{"compound": "clean Ge(001)-(2×1) apart from the reaction site", "system": "reaction H* + H* → H2(g) (recombinative desorption) at the two atoms of one dimer (Ge-H and Ge-H), lateral cell area of 2.56 nm²", "method": "rev-vdW-DF2//r2SCAN+rVV10", "remark": "r2SCAN+rVV10 missed its lab check on barriers; a higher saddle may lie on the way; other bonds change too; the surface rearranged as it relaxed", "activation energy [eV]": 1.70, "ΔE‡_rev (adsorbed products) [eV]": 0.94}
{"compound": "monoclinic hafnium oxide", "space_group": "P21/c, No. 14", "system": "point defect V_O, on O bonded to 4 Hf at 2.20 Å on average, magnetization 0 μB per cell at charge 0 and 1 μB per cell at charge -1", "method": "HISS", "offset ΔQ of the potential energy curve minima for charge states 0 and -1 [amu^½ Å]": 2.35, "maximum ionic displacement between the 0 and -1 charge states [Å]": 0.10}
{"compound": "gaseous Te(OH)⁺", "system": "triplet, cation of: hydroxotellurium", "method": "ωB97X-D3(BJ)", "ZPE correction [eV]": 0.331}
{"compound": "gas-phase reaction Nb(SiH3)F4 → NbF4 + SiH3", "method": "a collision-limit estimate on ωB97M-V//PBE0-D3(BJ)", "remark": "not checked against measurements", "log10 of the upper limit to the high-pressure-limit rate constant (s⁻¹) at 200 °C": -1.5, "log10 of the upper limit to the high-pressure-limit rate constant (s⁻¹) at 300 °C": 1.8, "log10 of the upper limit to the high-pressure-limit rate constant (s⁻¹) at 400 °C": 4.1}
{"compound": "beta-gallium oxide", "space_group": "C2/m, No. 12", "system": "N_O–C_O center, charge -1, at a 3-fold site of O, C1 but nearly Cs symmetry, local vibrational mode: the highest of 2", "method": "DFT (r2SCAN)", "remark": "may lie within the host's longitudinal optical band", "mode kinetic energy fraction on the defect C": 0.76, "mode kinetic energy fraction on the defect N": 0.15}
{"compound": "SiCH3* + H* → CH4* + Si* on an Si-terminated CoSi2(111) slab", "method": "harmonic transition-state theory on optB88-vdW//rev-vdW-DF2", "remark": "the same calculation in rev-vdW-DF2 missed its lab check on barriers", "log10 of the forward rate constant in site⁻¹ s⁻¹ at 200 °C and unit coverages": -12.0, "log10 of the forward rate constant in site⁻¹ s⁻¹ at 300 °C and unit coverages": -7.6, "log10 of the forward rate constant in site⁻¹ s⁻¹ at 400 °C and unit coverages": -4.5, "log₁₀(k_−1/s⁻¹), reverse step, per site with θ = 1 for each reacting adsorbate, T = 300 °C": -6.8}
{"compound": "hafnium nitride", "space_group": "Fm-3m, No. 225", "system": "point defect O_i, p(H2O) = p(H2) = 1 bar, assuming no compound formation", "method": "PBEsol on rescaled r2SCAN geometries", "remark": "not checked against measurements", "log10 of the oxygen solubility (atoms per host atom) at 100 °C": -31.7, "log10 of the oxygen solubility (atoms per host atom) at 400 °C": -18.7, "log10 of the oxygen solubility (atoms per host atom) at 800 °C": -12.6}
{"compound": "GaN(0001) with NH3 on one quarter of the topmost Ga atoms and NH2 on all the others", "system": "band of the N-H stretch of hydrogen-bonded NH3 bonded to Ga (mixed with the N-H stretch of hydrogen-bonded NH2 bonded to Ga; the highest in wavenumber of 3 such; 3 modes per cell), A_cell = 1.0 nm²", "method": "DFT (PBEsol)", "remark": "the slab has an unscreened polarization field", "average length of the stretching bonds [Å]": 1.038}
{"compound": "electron-induced heterolytic cleavage HSCH2CH2SH → HSCHCH2SH⁺ + H⁻ with isomerization of the cation in the gas phase", "system": "parent molecule: 1,2-ethanedithiol", "method": "ωB97M-V//ωB97X-D3(BJ)", "remark": "not checked against measurements", "Eth (thermochemical, 0 K) [eV]": 10.04}
{"compound": "polar Pca2₁ phase of Hf0.5Zr0.5O2 with 3.12 cat.% Mg and compensating vacancies on 1.56% of O sites", "system": "(111) film, biaxial strain ε = 0%, one quasi-random cation arrangement in a Zr16Hf15MgO63 cell", "method": "r2SCAN+rVV10", "remark": "not checked against measurements", "direction-averaged clamped-strain static permittivity": 22.9, "out-of-plane static dielectric constant at fixed strain": 23.2, "mean optical dielectric constant": 4.83, "clamped static relative permittivity along a (long axis)": 19.8, "clamped static relative permittivity along b": 24.4, "ε33^S (static, polar axis c)": 24.6}
{"compound": "Mo((CH3)3CN) adsorbed on Si-terminated hexagonal MoSi2(10-11)", "method": "rev-vdW-DF2", "net Bader charge of the adsorbate [e]": -1.06, "work-function difference between the surface with and without the adsorbate, one adsorbate per 1.07 nm² [eV]": -1.39, "top harmonic vibrational frequency of the adsorbed species [1/cm]": 3008}
{"compound": "amorphous In-Zn oxide (In:Zn = 1:1)", "system": "O atom (bonded to 3 In and 1 Zn; 2.73 Å from the defect) at an O vacancy (charge 0; the missing O was bonded to 3 In; nearest metals In at 1.8 Å, In at 1.9 Å, In at 2.7 Å, Zn at 3.0 Å and Zn at 3.3 Å)", "method": "DFT (r2SCAN)", "remark": "such values missed their lab check; a learned potential made the glass; the sign means little, as η is near 1", "C_Q (e²qQ/h) of ¹⁷O [MHz]": 2.05, "quadrupole asymmetry parameter η": 0.94}